DFT results

Formula	Symmetry	Method	Cell volume per atom [Å^3/atom]
Mg$_2$UN$_2$	#164	r2SCAN meta-GGA	13.1